Simulation summary

At the transition-state theory on r²SCAN+rVV10 level, the reaction O-H* + Si(nBu)(OH)3 → O-Si(nBu)(OH)2* + H2O (Si(nBu)(OH)3 = butyltrihydroxysilane) on amorphous Al2O3 with 7.2 OH/nm² (1.11 nm² cell, gas at 10 Pa) (remark: this method missed its lab check on sticking probabilities; a lower path may exist; one patch of a glass that a learned potential made; the saddle covers only part of the step; the slab has a lower form; with estimated vibrations) shows a log10 of the prefactor of the reaction from the adsorbed state in s⁻¹ at 250 °C of 12.3 and a log10 of the rate constant from the adsorbed state in s⁻¹ at 250 °C of 1.6. At the optB88-vdW//rev-vdW-DF2 level, the reaction CHOH* → CH* + OH* on Si-terminated ZrSi2(021) (axes c < a < b) (remark: not checked against measurements) shows a ΔEr (each adsorbed species calculated separately) of -2.07 eV. According to B2GP-PLYP-D3(BJ)//ωB97X-D3(BJ), the gas-phase dissociative ionization e⁻ + SnH3(NHtBu) → SnH2(NHtBu)⁺ + H + 2 e⁻ (remark: not checked against measurements) has a thermodynamic threshold (T = 0 K) of 9.43 eV. According to PBEsol on HSE06 geometries, the F_i-N_O associate in quartz (silica) (P3221) (charge +1, spin 1/2, about C1 symmetry, nucleus: Si with 3 O at 1.58 to 1.59 Å and 1 N at 1.85 Å, 1.85 Å from the atom with the most spin) has a spin-up minus spin-down electron count in the atom's Voronoi cell of -0.003 electrons. According to rev-vdW-DF2, scission of chemisorbed SiH into H and Si adatoms on Si-terminated Mo3Si(110) (remark: not checked against measurements) has a ΔEr (each adsorbed species calculated separately) of 0.02 eV. At the ωB97X-D3(BJ) level, gaseous ReOCl⁺ (quartet, cation of: chlorooxorhenium) shows a vibrational zero-point energy of 0.110 eV. At the DFT-r2SCAN level, interstitial nitrogen (N_i) diffusion in palladium (Fm-3m) (at the highest saddle for diffusion in three dimensions, N next to 3 Pd) (remark: run without spin, though r2SCAN would give the crystal moments) shows a shortest N-Pd interatomic distance of 1.87 Å, a shortest distance from N to any Pd site of the undistorted host lattice of 1.62 Å and a N jump distance of 1.70 Å. According to DFT-r2SCAN, an O atom (neighbours Ga at 1.89 Å (which has 5 O), In at 2.09 Å (5 O), In at 2.16 Å (4 O); 2.68 Å from the defect) at an O vacancy (charge +1; the missing O was bonded to 1 In and 2 Ga; nearest metals In at 2.1 Å, Ga at 2.1 Å, Ga at 2.8 Å, Ga at 3.2 Å and Ga at 3.3 Å) in amorphous In-Ga-Zn oxide (In:Ga:Zn = 1:3:2) (remark: not checked against measurements; a learned potential made the glass; it may ionize in a larger cell; this form is never the stable one in HSE06) has an isotropic component of the ¹⁷O hyperfine tensor of -106 MHz, a smallest-magnitude principal value of the ¹⁷O hyperfine tensor of -98.0 MHz, an intermediate-magnitude ¹⁷O A-tensor principal component of -98.0 MHz and a largest-magnitude principal component of the oxygen-17 hyperfine interaction of -122 MHz. At the rev-vdW-DF2//r²SCAN+rVV10 level, H2O adsorbed on a full inhibitor layer of acetylacetone (enol) (bound by Hacac + OH* → C5H7O2* + H2O; 3.0 per nm²) on m-ZrO2(-111) hydroxylated with 4.5 bridging OH nm⁻² (1.33 nm² cell) (remark: r2SCAN+rVV10 missed its lab check on layers' densities and losses) shows an energy of molecular adsorption, with negative values meaning bound of -0.73 eV. According to PBEsol on rescaled r²SCAN geometries, a free-standing 0.73 nm thick (110) film of Ag (Fm-3m) (5 atomic layers) has an electronic density of states at the Fermi energy, N(EF) of 0.275 states/(eV atom). According to DFT-r2SCAN, dissolved Sn in ZrN (Fm-3m) (rich limits set by the pure elements or spontaneous vacancies, ignoring other compounds) (remark: this method missed its lab check) has an equilibrium Ea for N-vacancy-assisted diffusion from the ground-state site, Zr-rich of 3.64 eV and an equilibrium activation energy Q for diffusion via N vacancies in the N-rich limit, measured from its lowest-energy site of 10.29 eV. According to DFT-PBEsol, a perovskite superlattice with SrTiO3 and SrHfO3 layered parallel to the (111) plane (3 and 1 cation planes in turn, stress-free, space group P-1, pseudocubic axes a ≤ b ≤ c, single domain at 0 K and fixed strain) (remark: the same calculation in r2SCAN+rVV10 missed its lab check; omits the quantum motion that keeps real SrTiO3 non-polar) has an avg. static dielectric constant κ of 338, a total (electronic + ionic) out-of-plane dielectric constant of 139, a static dielectric tensor component εaa of 278, a static permittivity in the b direction of 451 and a static εr along c of 284.